amorphous In-Ga-Zn-O (In:Ga:Zn = 3:1:1), Ga atom (bonded to 5 O; 3.74 Å from the defect) at interstitial H (charge -1; as H on metal; nearest metals In at 1.9 Å, In at 1.9 Å, Ga at 2.7 Å, Zn at 3.0 Å and Zn at 3.0 Å)
functional: r2SCAN
remark: not checked against measurements; a learned potential made the glass; usually not the lowest form at this charge; includes a lasting rearrangement of the glass; without the cell's charged background, about 0.2 eV higher per unit of positive charge; with the core hole its sign may differ
initial-state gallium 1s core-electron binding energy minus its mean value in the film without defects: -0.20 eV
Ga 1s binding energy shift without final-state effects, relative to the same atom in the absence of the defect: 0.04 eV

amorphous oxide of In and Ga in the atomic ratio 1:1, Ga atom (bonded to 4 O; 3.52 Å from the defect) at interstitial H (charge +1; as a hydroxyl; nearest metals In at 2.6 Å, Ga at 2.8 Å, In at 2.8 Å, Ga at 3.0 Å and Ga at 3.0 Å)
functional: r2SCAN
remark: not checked against measurements; a learned potential made the glass; without the cell's charged background, about 0.2 eV higher per unit of positive charge; with the core hole its sign may differ
initial-state gallium 1s core-electron binding energy minus its mean value in the film without defects: 0.25 eV
Ga 1s binding energy shift without final-state effects, relative to the same atom in the absence of the defect: 0.22 eV

a-InGaZnO4 (low density, 5.53 g/cc), Ga atom (bonded to 4 O; 3.25 Å from the defect) at interstitial H (charge +1; as a hydroxyl; nearest metals Zn at 2.6 Å, In at 2.7 Å, In at 2.8 Å, Ga at 3.2 Å and Ga at 3.2 Å)
functional: r2SCAN
remark: not checked against measurements; a learned potential made the glass; includes a lasting rearrangement of the glass; without the cell's charged background, about 0.2 eV higher per unit of positive charge; with the core hole its sign may differ
initial-state gallium 1s core-electron binding energy minus its mean value in the film without defects: 0.34 eV
Ga 1s binding energy shift without final-state effects, relative to the same atom in the absence of the defect: 0.23 eV

Ga2O3 in the amorphous phase, Ga atom (bonded to 4 O; 2.79 Å from the defect) at an O vacancy holding two H (charge 0; as two H on metals; the missing O was bonded to 3 Ga; nearest metals Ga at 1.8 Å, Ga at 1.8 Å, Ga at 2.5 Å, Ga at 3.1 Å and Ga at 3.5 Å)
functional: r2SCAN
remark: not checked against measurements; a learned potential made the glass; with the core hole its sign may differ
initial-state gallium 1s core-electron binding energy minus its mean value in the film without defects: 0.16 eV
Ga 1s binding energy shift without final-state effects, relative to the same atom in the absence of the defect: 0.03 eV

amorphous oxide of Ga and Zn in the atomic ratio 5:1, Ga atom (neighbours O at 1.90, 1.92, 1.93, 1.95 and 2.00 Å; nearest metal Ga at 2.89 Å; 2.28 Å from the defect) at an O vacancy (charge +2; the missing O was bonded to 1 Ga and 2 Zn; nearest metals Ga at 2.3 Å, Zn at 2.9 Å, Ga at 2.9 Å, Zn at 2.9 Å and Ga at 3.3 Å)
functional: r2SCAN
remark: not checked against measurements; a learned potential made the glass; without the cell's charged background, about 0.2 eV higher per unit of positive charge; with the core hole its sign may differ
initial-state gallium 1s core-electron binding energy minus its mean value in the film without defects: 0.42 eV
Ga 1s binding energy shift without final-state effects, relative to the same atom in the absence of the defect: 0.57 eV

amorphous In-Ga-Zn-O (In:Ga:Zn = 1:4:1), Ga atom (bonded to 4 O; 3.81 Å from the defect) at an O vacancy holding two H (charge +2; as one H on metal and a hydroxyl; the missing O was bonded to 3 Ga; nearest metals Ga at 1.8 Å, Ga at 2.4 Å, Ga at 2.8 Å, Ga at 2.9 Å and Ga at 3.1 Å)
functional: r2SCAN
remark: not checked against measurements; a learned potential made the glass; without the cell's charged background, about 0.2 eV higher per unit of positive charge; with the core hole its sign may differ
initial-state gallium 1s core-electron binding energy minus its mean value in the film without defects: 0.10 eV
Ga 1s binding energy shift without final-state effects, relative to the same atom in the absence of the defect: -0.11 eV

amorphous In-Ga-Zn oxide (In:Ga:Zn = 1:3:6), Ga atom (bonded to 4 O; to 5 O without the defect; 1.84 Å from the defect) at an O vacancy (charge +2; the missing O was bonded to 1 Ga and 2 Zn; nearest metals Ga at 1.8 Å, Zn at 2.6 Å, Zn at 3.0 Å, Zn at 3.3 Å and Zn at 3.5 Å)
functional: r2SCAN
remark: not checked against measurements; a learned potential made the glass; includes a lasting rearrangement of the glass; without the cell's charged background, about 0.2 eV higher per unit of positive charge; with the core hole its sign may differ
initial-state gallium 1s core-electron binding energy minus its mean value in the film without defects: 0.53 eV
Ga 1s binding energy shift without final-state effects, relative to the same atom in the absence of the defect: 0.57 eV

amorphous oxide of Ga and Zn in the atomic ratio 1:1, Ga atom (bonded to 5 O; 1.90 Å from the defect) at an O vacancy (charge +2; the missing O was bonded to 2 Ga and 1 Zn; nearest metals Ga at 1.9 Å, Ga at 2.0 Å, Zn at 2.2 Å, Zn at 3.1 Å and Ga at 3.2 Å)
functional: r2SCAN
remark: not checked against measurements; a learned potential made the glass; without the cell's charged background, about 0.2 eV higher per unit of positive charge; with the core hole its sign may differ
initial-state gallium 1s core-electron binding energy minus its mean value in the film without defects: 0.23 eV
Ga 1s binding energy shift without final-state effects, relative to the same atom in the absence of the defect: 0.35 eV

amorphous In-Ga-Zn-O (In:Ga:Zn = 4:2:3), Ga atom (bonded to 5 O; 2.33 Å from the defect) at interstitial H (charge +1; as a hydroxyl; nearest metals Ga at 2.3 Å, Zn at 2.4 Å, Ga at 2.8 Å, In at 3.1 Å and Zn at 3.2 Å)
functional: r2SCAN
remark: not checked against measurements; a learned potential made the glass; without the cell's charged background, about 0.2 eV higher per unit of positive charge; with the core hole its sign may differ
initial-state gallium 1s core-electron binding energy minus its mean value in the film without defects: 0.26 eV
Ga 1s binding energy shift without final-state effects, relative to the same atom in the absence of the defect: -0.02 eV

amorphous In-Ga-Zn-O (In:Ga:Zn = 1:2:1), Ga atom (bonded to 4 O; 3.42 Å from the defect) at an O vacancy holding one H (charge +1; as H on metal; the missing O was bonded to 3 In and 1 Ga; nearest metals In at 1.9 Å, In at 2.5 Å, In at 2.6 Å, Ga at 2.7 Å and Zn at 3.0 Å)
functional: r2SCAN
remark: not checked against measurements; a learned potential made the glass; includes a lasting rearrangement of the glass; without the cell's charged background, about 0.2 eV higher per unit of positive charge; with the core hole its sign may differ
initial-state gallium 1s core-electron binding energy minus its mean value in the film without defects: -0.38 eV
Ga 1s binding energy shift without final-state effects, relative to the same atom in the absence of the defect: -0.29 eV

amorphous In-Ga-Zn-O (In:Ga:Zn = 1:1:4), Ga atom (bonded to 4 O; 3.58 Å from the defect) at interstitial H (charge -1; as H on metal; nearest metals In at 1.8 Å, In at 2.0 Å, Zn at 3.0 Å, Zn at 3.0 Å and Zn at 3.2 Å)
functional: r2SCAN
remark: not checked against measurements; a learned potential made the glass; usually not the lowest form at this charge; includes a lasting rearrangement of the glass; without the cell's charged background, about 0.2 eV higher per unit of positive charge; with the core hole its sign may differ
initial-state gallium 1s core-electron binding energy minus its mean value in the film without defects: -0.35 eV
Ga 1s binding energy shift without final-state effects, relative to the same atom in the absence of the defect: -0.03 eV

amorphous oxide of Ga and Zn in the atomic ratio 2:1, Ga atom (bonded to 4 O; 3.48 Å from the defect) at an O vacancy (charge +2; the missing O was bonded to 3 Ga; nearest metals Ga at 2.0 Å, Ga at 2.2 Å, Ga at 2.4 Å, Zn at 3.1 Å and Ga at 3.1 Å)
functional: r2SCAN
remark: not checked against measurements; a learned potential made the glass; without the cell's charged background, about 0.2 eV higher per unit of positive charge; with the core hole its sign may differ
initial-state gallium 1s core-electron binding energy minus its mean value in the film without defects: -0.04 eV
Ga 1s binding energy shift without final-state effects, relative to the same atom in the absence of the defect: -0.06 eV